Simulation summary

We ran PBEsol on SnAs4S7 in Cm and found that its average distance between As and its 6 nearest neighbours is 2.650 Å.